Calculations on thermal ALD of CoSi2 on Si-terminated CoSi2(111) using Co(iPr-amd)2 followed by SiH3CH3 (doses: 10 Pa for 2 s then 100 Pa for 10 s, with 5 s purges, iPr-amd: N,N'-diisopropylacetamidinate) with a mean-field microkinetic model on r2SCAN+rVV10//rev-vdW-DF2 (worse than guessing on published processes) (remark: this model missed its lab check; growth from the precursor alone may be false; the precursor already loosens a ligand as it lands; the model has no sink for the precursor's carbon, so any that stays limits growth; the precursor may be bound too weakly, as this method favours another spin; saturation is unsure, as dense layers rebuild the surface; no growth of CoSi2, with solid C favoured; that may be false, as this functional puts deposition too far uphill; not yet steady) yield a net Co growth per cycle (300 °C) of 0.0086 atoms/nm² and a net Si growth per cycle (300 °C) of 0.017 atoms/nm².

Calculations on thermal ALD of CoSi on Co/Si-terminated CoSi(100) from Co(tmeda)Cl2, then SiH3CH3 (doses: 10 Pa for 2 s then 100 Pa for 10 s, with 5 s purges, tmeda: tetramethylethylenediamine) with a mean-field microkinetic model on r2SCAN+rVV10//rev-vdW-DF2 (worse than guessing on published processes) (remark: this model missed its lab check; growth from the precursor alone may be false; the precursor already loosens a ligand as it lands; the model has no sink for the precursor's carbon, so any that stays limits growth; some by-products' volatility is assumed; the slab's lower magnetic state isn't used; no growth of CoSi, with solid SiC favoured; that may be false, as this functional puts deposition too far uphill) yield a net Co growth per cycle (300 °C) of 0.00 atoms/nm² and a net Si growth per cycle (300 °C) of 0.00 atoms/nm².